TaNbN2 (space group P-3m1, no. 164), neutral nitrogen vacancy, 36-atom host supercell, chemical potentials taken from the elemental phases by vdW-DF3-opt1 (remark: doubtful: it includes the strain energy of another functional's geometry) -> formation energy 4.12 eV
Cs2HfBrI5 (space group I4mm, no. 107), strontium at the cesium position, 1 out of 8 by DFT-HSE06 -> calculated gap between filled and empty levels 0.000 eV
Ca6O5F (space group C2/m), (010) surface, 15.2 Å film by HISS -> calculated band gap 0.00 eV
AgIn3 (space group Pm-3m, no. 221), neutral indium vacancy (10-fold site), supercell size: 24 atoms, chemical potential limit: In-rich by PET-OMAD-S (machine-learned potential) -> formation energy 0.38 eV
CoNiInSb (001) surface (space group P21, no. 4), 15.3 Å thick film by HSE12s+SOC -> calculated band gap 0.00 eV
Fe3Ni (space group R-3m), (0001) surface, 6.5 Å film by MEAM (force field) -> surface energy 2.45 J/m2
K4Re2OCl10 (space group Fmmm, no. 69), tungsten at the rhenium position, 1 out of 4 by DFT-r2SCAN (remark: not the ground state) -> net spin moment of the cell 5 μB
ZrTaC2 (space group C2/m) by DFT-PBEsol -> density of states within about 0.4 eV of the Fermi level 0.272 states/eV per atom
Y2CI2 (space group P-3m1, no. 164), ultrathin sheet, 1 ML by HSE06+D3 -> cleavage energy 0.19 J/m2
Sc3Mn2IrGe3 (space group Amm2, no. 38) by DFT-PBEsol -> formation energy -0.73 eV/atom
MgCd3AsSe2I (space group P1, no. 1) by DFT-PBEsol -> mean electron effective mass 0.10 m_e
Sr4Zn4Bi3AsF4 (space group I4mm, no. 107) by DFT-HSE06 -> calculated band gap 0.66 eV
Ta3Nb3AsP5 (space group Cm, no. 8) by MS-B86bl -> calculated gap between filled and empty levels 0.000 eV
TiGe, (001) surface slab, about 9 Å thick, with silicon in place of the outermost titanium by MS1 -> density of states within about 0.2 eV of the Fermi level 0.509 states/eV per atom
TaSnPtS6 (space group Cm), sheet, 1 layer by r2SCAN+rVV10 -> cleavage energy 0.31 J/m2
Nb2PdAl3 (space group P63/mmc) by DFT-r2SCAN -> density of states within about 0.4 eV of the Fermi level 0.405 states/eV per atom
In2STe2 (space group Cm), neutral In vacancy, 35-atom cell by r2SCAN+D4 -> net spin moment of the cell 1 μB, largest spin moment on one atom 0.285 μB
monoclinic TaTe2 (space group C2/m, no. 12), hafnium at the tantalum position (site 1 of 2), 1 out of 9 by HSE06+D3(BJ) (remark: doubtful: it includes the strain energy of another functional's geometry) -> substitution energy -0.95 eV
GaAl3N4 (space group P21, no. 4), germanium at the gallium position, 1 out of 4 by DFT-r2SCAN -> lattice constant a 5.435 Å, lattice constant b 5.066 Å, lattice constant c 6.258 Å, mean distance from the doped site to its 4 nearest neighbours 2.001 Å, change in volume per atom 1.163 %
Mn2AuS4 (space group Fd-3m, no. 227) by DFT-HSE06 -> density of states within about 0.4 eV of the Fermi level 0.293 states/eV per atom, spin polarisation near the Fermi level 96.90 %, largest spin moment on one atom 3.679 μB
MgCd2HgTe4 (space group Pm, no. 6), sulfur at the tellurium position (next to 1 Cd, 2 Hg and 1 Mg), 1 out of 16 by DFT-r2SCAN -> calculated widest gap near the Fermi level 0.782 eV, calculated gap between filled and empty levels 0.782 eV
Sn2Si5C (space group Cm, no. 8) by PET-OMAD-S (machine-learned potential) -> shear modulus (Hill average) 45.66 GPa, Young's modulus (Hill average) 116.4 GPa, Poisson's ratio (Hill average) 0.275, Vickers hardness (empirical estimate) 6.895 GPa, longitudinal speed of sound in a polycrystal 6.033 km/s, transverse speed of sound in a polycrystal 3.361 km/s
HfZrAg (space group P4/nmm, no. 129), gold at the silver position, 1 out of 8 by BEEF-vdW (remark: doubtful: it includes the strain energy of another functional's geometry) -> substitution energy -0.64 eV
ilmenite-type MgGeO3 (space group R-3), (10-11) surface, 4.1 Å film by SCAN (remark: doubtful: it includes the strain energy of another functional's geometry) -> surface energy 1.34 J/m2